First-principles data

r2SCAN with spin–orbit coupling gives Ti6CoBi2 (space group P-62m) a magnetic anisotropy constant of 0.075 MJ/m³ and a magnetic anisotropy energy of 0.019 meV per magnetic atom.

r2SCAN with spin–orbit coupling predicts that CaCoPtGe₂ (space group No. 119) has a magnetic anisotropy constant of 0.66 MJ/m³ and a magnetic anisotropy energy of 0.37 meV per magnetic atom.

r2SCAN with spin–orbit coupling gives SrPdIrO₆ (space group No. 163) (remark: may be wrong, to judge by measurements) a magnetic anisotropy constant of 27.1 MJ/m³ and a magnetic anisotropy energy of 21 meV per magnetic atom.

r2SCAN with spin–orbit coupling gives Ni₃Pt₄Zn (space group No. 139) a magnetic anisotropy constant of -8.04 MJ/m³ and a magnetic anisotropy energy of -1.8 meV per magnetic atom.

r2SCAN with spin–orbit coupling gives Na₂InVF₈ (space group No. 65) a magnetic anisotropy constant of 0.053 MJ/m³ and a magnetic anisotropy energy of 0.054 meV per magnetic atom.

r2SCAN with spin–orbit coupling gives NbV3Ru4 (space group P4/mmm) a magnetic anisotropy constant of -0.018 MJ/m³ and a magnetic anisotropy energy of -0.013 meV per magnetic atom.

r2SCAN with spin–orbit coupling predicts that MnIn₂F₈ (space group No. 12) has a magnetic anisotropy constant of 0.016 MJ/m³ and a magnetic anisotropy energy of 0.015 meV per magnetic atom.

r2SCAN with spin–orbit coupling predicts that CaMn₂B₆ (space group No. 71) has a magnetic anisotropy constant of 0.11 MJ/m³ and a magnetic anisotropy energy of 0.029 meV per magnetic atom.

r2SCAN with spin–orbit coupling gives CoNi₅ (space group No. 123) a magnetic anisotropy constant of 0.56 MJ/m³, a magnetic anisotropy energy of 0.037 meV per magnetic atom, a magnetic anisotropy field of 1.4 T, a magnetic hardness parameter of 0.80 and a bound on the energy product of 218 kJ/m³.

r2SCAN with spin–orbit coupling gives FeOF (iron(III) oxyfluoride) (space group No. 62) a magnetic anisotropy constant of 0.46 MJ/m³ and a magnetic anisotropy energy of 0.10 meV per magnetic atom.

r2SCAN with spin–orbit coupling predicts that Hf₂Co₂Zn₃ (space group No. 12) has a magnetic anisotropy constant of 0.23 MJ/m³ and a magnetic anisotropy energy of 0.077 meV per magnetic atom.

r2SCAN with spin–orbit coupling predicts that C₄H₁₄MnN₈O₆ (space group No. 2) has a magnetic anisotropy constant of 0.0080 MJ/m³ and a magnetic anisotropy energy of 0.015 meV per magnetic atom.

r2SCAN with spin–orbit coupling predicts that Sc2Fe3Si (space group P63/mmc) has a magnetic anisotropy constant of 0.47 MJ/m³ and a magnetic anisotropy energy of 0.084 meV per magnetic atom.

r2SCAN with spin–orbit coupling predicts that CrRhAs2 (space group Pmn21) has a magnetic anisotropy constant of 0.25 MJ/m³, a magnetic anisotropy energy of 0.10 meV per magnetic atom, a magnetic anisotropy field of 1.3 T, a magnetic hardness parameter of 1.18 and a bound on the energy product of 45 kJ/m³.

r2SCAN with spin–orbit coupling gives V₂Fe₂Co₂GaAl (space group No. 115) a magnetic anisotropy constant of 0.0033 MJ/m³ and a magnetic anisotropy energy of 0.0005 meV per magnetic atom.

r2SCAN with spin–orbit coupling predicts that ScNb2Mn3 (space group P4/mmm) has a magnetic anisotropy constant of 0.49 MJ/m³, a magnetic anisotropy energy of 0.11 meV per magnetic atom, a magnetic anisotropy field of 1.7 T, a magnetic hardness parameter of 1.09 and a bound on the energy product of 104 kJ/m³.

r2SCAN with spin–orbit coupling gives V5Cr4Al (space group P4/mmm) a magnetic anisotropy constant of -0.24 MJ/m³ and a magnetic anisotropy energy of -0.022 meV per magnetic atom.

r2SCAN with spin–orbit coupling predicts that Fe₅Ga₃Si₂ (space group No. 63) has a magnetic anisotropy constant of 0.16 MJ/m³ and a magnetic anisotropy energy of 0.026 meV per magnetic atom.

r2SCAN with spin–orbit coupling gives Fe6Co (space group C2/m) a magnetic anisotropy constant of 0.070 MJ/m³, a magnetic anisotropy energy of 0.0051 meV per magnetic atom, a magnetic anisotropy field of 0.070 T, a magnetic hardness parameter of 0.12 and a bound on the energy product of 137 kJ/m³.

r2SCAN with spin–orbit coupling predicts that Ti₃VAl₂ (space group No. 65) has a magnetic anisotropy constant of 0.0095 MJ/m³ and a magnetic anisotropy energy of 0.0056 meV per magnetic atom.

r2SCAN with spin–orbit coupling predicts that Ni4PdPt5 (space group Pmmm) has a magnetic anisotropy constant of 3.26 MJ/m³, a magnetic anisotropy energy of 0.69 meV per magnetic atom, a magnetic anisotropy field of 16 T, a magnetic hardness parameter of 4.01 and a bound on the energy product of 51 kJ/m³.

r2SCAN with spin–orbit coupling predicts that LaMnRhSi₂ (space group No. 119) has a magnetic anisotropy constant of 0.0038 MJ/m³ and a magnetic anisotropy energy of 0.0021 meV per magnetic atom.

r2SCAN with spin–orbit coupling predicts that Fe₅Rh₆Ge (space group No. 10) has a magnetic anisotropy constant of 0.066 MJ/m³ and a magnetic anisotropy energy of 0.013 meV per magnetic atom.

r2SCAN with spin–orbit coupling predicts that NiRu₂Ir₉ (space group No. 123) has a magnetic anisotropy constant of 0.61 MJ/m³, a magnetic anisotropy energy of 0.63 meV per magnetic atom and a spin magnetisation of 0.06 T.

r2SCAN with spin–orbit coupling predicts that cubic tetranickel nitride has a magnetic anisotropy constant of -0.67 MJ/m³ and a magnetic anisotropy energy of -0.21 meV per magnetic atom.

r2SCAN with spin–orbit coupling gives Ti₂FeGa (space group No. 123) a magnetic anisotropy constant of -0.017 MJ/m³ and a magnetic anisotropy energy of -0.0060 meV per magnetic atom.

r2SCAN with spin–orbit coupling predicts that V3Ru2Pt3 (space group Immm) has a magnetic anisotropy constant of 0.50 MJ/m³ and a magnetic anisotropy energy of 0.35 meV per magnetic atom.

r2SCAN with spin–orbit coupling predicts that Mn₃SbTe₃ (space group No. 176) has a magnetic anisotropy constant of 1.95 MJ/m³ and a magnetic anisotropy energy of 0.77 meV per magnetic atom.

r2SCAN with spin–orbit coupling gives Y₃Co₂Ga (space group No. 123) a magnetic anisotropy constant of -0.033 MJ/m³ and a magnetic anisotropy energy of -0.013 meV per magnetic atom.

r2SCAN with spin–orbit coupling gives MnPd2Pt9 (space group P4/mmm) a magnetic anisotropy constant of 0.89 MJ/m³, a magnetic anisotropy energy of 1.0 meV per magnetic atom, a magnetic anisotropy field of 6.3 T, a magnetic hardness parameter of 2.96 and a bound on the energy product of 25 kJ/m³.

r2SCAN with spin–orbit coupling predicts that CrMnAl₄ (space group No. 123) has a magnetic anisotropy constant of -0.29 MJ/m³ and a magnetic anisotropy energy of -0.075 meV per magnetic atom.

r2SCAN with spin–orbit coupling predicts that MnRuAl₂ (space group No. 123) has a magnetic anisotropy constant of 0.51 MJ/m³ and a magnetic anisotropy energy of 0.17 meV per magnetic atom.